sodium dihydrogen phosphide [Fddd, no. 70] by HSE06 hybrid DFT => computed lowest direct bandgap 3.46 eV
Hg2Ru2O7 [Fd-3m] by r2SCAN meta-GGA => computed lowest direct bandgap 0.08 eV
rubidium scandium fluoride (Rb2ScF5) [P4/mmm, no. 123] by r2SCAN+rVV10 => computed lowest direct bandgap 7.24 eV
lithium beryllium phosphide (LiBeP) [Pnma, no. 62] by HSE06 hybrid DFT => computed lowest direct bandgap 2.54 eV, ρ 2.12 g/cm3, E_compound − E_competing phases 18 meV per atom [measured: LiBeP (anti-PbFCl type, P4/nmm): density 1.98 g/cm³]
CsCl-type cesium bromide [Pm-3m, no. 221] by rev-vdW-DF2 => computed lowest direct bandgap 4.43 eV [measured: band gap 7.3 eV]
BaInO2F [P-6m2] by HSE06 hybrid DFT => computed lowest direct bandgap 4.11 eV
yttrium copper sulfide (YCu5S4) [P2/c, no. 13] by DFT (PBE) => computed lowest direct bandgap 1.13 eV
Na2Ga2As2O [R3m, no. 160] by HSE06 hybrid DFT => computed lowest direct bandgap 1.53 eV
MgMnB2O5 [P-1, no. 2] by r2SCAN+U => computed lowest direct bandgap 4.12 eV
strontium copper chromium fluoride (SrCuCrF7) [C2/c, no. 15] by HSE06 hybrid DFT => computed lowest direct bandgap 4.38 eV
Cs2GeI2Cl4 [I4/mmm, no. 139] by HSE06 hybrid DFT => computed lowest direct bandgap 1.62 eV
lithium indium selenide [P-3m1, no. 164] by HSE06 hybrid DFT => computed lowest direct bandgap 2.38 eV [measured: LiInSe2 (Pna21): band gap 2.86 eV]
titanium niobium bromide (TiNb2Br6) [P-1, no. 2] by HSE06 hybrid DFT => computed lowest direct bandgap 1.31 eV
cesium sodium gold oxide (CsNa2AuO2) [Pnnm, no. 58] by HSE06 hybrid DFT => computed lowest direct bandgap 3.19 eV
yttrium copper zinc arsenide (YCuZnAs2) [P3m1, no. 156] by HSE06 hybrid DFT => computed lowest direct bandgap 1.17 eV
cubic cesium lead trifluoride [Pm-3m, no. 221] by HSE06 hybrid DFT => computed lowest direct bandgap 3.81 eV
SrCa2H4Te [P3m1] by HSE06 hybrid DFT => computed lowest direct bandgap 2.09 eV
thallium mercury cadmium selenide (Tl2Hg2CdSe4) [C2/m, no. 12] by HSE06 hybrid DFT => computed lowest direct bandgap 0.49 eV
rubidium hafnium oxide (Rb4Hf3O8) [R-3m, no. 166] by HSE06 hybrid DFT => computed lowest direct bandgap 4.44 eV
iridium sulfide (Ir3S8) [R-3, no. 148] by r2SCAN meta-GGA => computed lowest direct bandgap 0.27 eV
BaZnOTe [P3m1, no. 156] by HSEsol => computed lowest direct bandgap 2.87 eV, ρ 5.78 g/cm3, E_compound − E_competing phases 48 meV per atom
potassium trichloride [P2/m, no. 10] by HSE06 hybrid DFT => computed lowest direct bandgap 3.21 eV
KAsF4 [P21, no. 4] by HSE06 hybrid DFT => computed lowest direct bandgap 6.40 eV
LiV3O4 [P21] by r2SCAN+U => computed lowest direct bandgap 0.49 eV